Computed values

- BeCd5Te6 (P3m1), +2.4% biaxial strain in the (11-20) plane: r2SCAN V/N 34.0 A^3/atom
- SrCa3Ti4O12 (Amm2): r2SCAN theoretical density 4.293 g/cm³, average nearest-neighbour interatomic distance 2.048 angstrom, unit cell dimension a 7.714 angstrom, length of lattice vector b 7.670 angstrom, unit cell dimension c 7.731 angstrom, Ca-site bond distance averaged over the first neighbor shell 2.463 angstrom
- SrCaCuO2F2 (Cmcm): r2SCAN theoretical density 4.639 g/cm³, average nearest-neighbour interatomic distance 2.201 angstrom, unit cell dimension a 5.530 angstrom, length of lattice vector b 12.29 angstrom, unit cell dimension c 5.504 angstrom, Ca-site bond length averaged over the 8 nearest neighbours 2.461 angstrom
- KNaBa2Br6 (R3): PET-OMAD-S (machine-learned potential) (remark: without LO-TO splitting) ω_max(Γ) 136 cm^-1
- Cd2Zn4STe2Se3 (Cm), -2% biaxial strain in the (001) plane: Stillinger-Weber (force field) strain energy per atom 8.902 meV per atom, mean biaxial stress (tension positive) -2.846 GPa
- UWN4 (P4/mmm), +0.5% biaxial strain in the (001) plane: r2SCAN unit cell dimension a 3.614 angstrom, unit cell dimension c 5.052 angstrom, theoretical density 12.03 g/cm³, average nearest-neighbour interatomic distance 2.180 angstrom, shortest center-to-vertex distance in the N coordination polyhedron 2.168 angstrom, longest N–X distance (X = first-shell neighbor) 2.656 angstrom
- TaWIrNi5 (Amm2): PBEsol density of states within about 0.2 eV of the Fermi energy 0.686 states/eV per atom, Hill shear modulus 107.7 GPa, aggregate Young's modulus Y (VRH) 285.8 GPa, Hill-averaged Poisson ratio 0.327, isotropic aggregate V_P 5.391 km/s, transverse elastic wave velocity in the polycrystal 2.733 km/s
- V2MoSe6 (P1), P1 order: r2SCAN+D3(BJ) theoretical density 6.072 g/cm³, average nearest-neighbour interatomic distance 2.410 angstrom, unit cell dimension a 6.646 angstrom, length of lattice vector b 7.496 angstrom, unit cell dimension c 8.105 angstrom
- Zr3TaC2 (C2/m): r2SCAN+rVV10 calculated energy gap 0.00 eV
- URhIn (P-62m), +1.5% biaxial strain in the (0001) plane, other dimensions held: HSE06 magnetic moment per atom 0.80 Bohr magnetons per atom
- Ti4FeAu3 (P4/mmm): PBEsol formation energy -0.40 eV/atom
- Cs2NiBrCl5 (I4mm), +2.4% biaxial strain in the (001) plane: MS0 (remark: doubtful) harmonic mean of the directional hole effective masses 2.182 m0
- PuCo2Si2 (Fmmm), +2.25% uniaxial strain along [100]: HSE06 calculated energy gap 0.00 eV
- Hf2TiSi2 (C2/m): PET-OMat-S (machine-learned potential) lowest zone-center optical phonon frequency (negative if imaginary) 78.34 cm^-1
- Ge7Si (Cm), +0.75% uniaxial strain along [100]: GFN1-xTB (tight binding) (remark: doubtful: the gap is so narrow that the bands may be crossed or inverted) calculated energy gap 0.14 eV
- C5H8N4O4 (Cc), at 4 GPa: DSH calculated energy gap 6.82 eV
- LaGaN2 (P3_121), -1.2% uniaxial strain along [0001]: HSE06 unit cell dimension a 5.680 angstrom, unit cell dimension c 6.442 angstrom, theoretical density 6.549 g/cm³, average nearest-neighbour interatomic distance 2.046 angstrom, shortest center-to-vertex distance in the La coordination polyhedron 2.479 angstrom, longest La–X distance (X = first-shell neighbor) 2.503 angstrom
- DyAgCu4 (F-43m), on the lattice of UAgCu4: HISS calculated energy gap 0.00 eV
- RuCoIr6 (P4/mmm), at 10 GPa: r2SCAN density of states within about 0.2 eV of the Fermi energy 1.045 states/eV per atom
- La2Ni4InSi3 (P-4m2), -4.5% uniaxial strain along [100]: PBEsol density of states within about 0.2 eV of the Fermi energy 0.714 states/eV per atom, strain energy per atom 12.52 meV per atom, uniaxial tensile stress (negative in compression) -5.364 GPa
- Ta2W3N5 (Amm2), at 10 GPa: r2SCAN longest W–X distance (X = first-shell neighbor) 2.200 angstrom, volume strain ε_V -2.458 %
- Sc3Cu2Hg (P4/mmm): HSE06 density of states within about 0.2 eV of the Fermi energy 0.474 states/eV per atom
- Pb2CdSnS4 (P4/mmm): PET-MAD-S 1.6 (machine-learned potential) V/N 24.8 A^3/atom
- C10H14O4Pt (P-1): r2SCAN+rVV10 (remark: doubtful) harmonic mean of the directional hole effective masses 2.141 m0